{"compound": "wurtzite AlN", "system": "interstitial lithium atom", "method": "DD-RSH-CAM", "r_min(Li–N), charge state q = +1 [Å]": 1.93}
{"compound": "Si2CN4", "space_group": "Aea2", "system": "interstitial lithium atom", "method": "r2SCAN", "r_min(Li–N), charge state q = +1 [Å]": 2.18}